DFT results

Calculations on the (11-20) surface plane of hexagonal FeNi (P-6m2, hexagonal) (thickness t = 4.9 Å) with MEAM (force field) yield a surface energy per unit area of 2.14 J/m^2.